IrCuAl2 in P4/mmm, (110) surface, 4.2 Å film
functional: PBEsol
DOS within ~0.2 eV of E_F: 0.552 states/eV per atom

Co₂CuAl, (001)-cut slab, around 8 Å in thickness, indices relative to the ordered structure's axes, outermost Al exchanged for Zn
functional: PBEsol
DOS within ~0.2 eV of E_F: 0.961 states/eV per atom
spin polarization near the Fermi level: -56.57 %
maximum local spin moment: 1.550 μ_B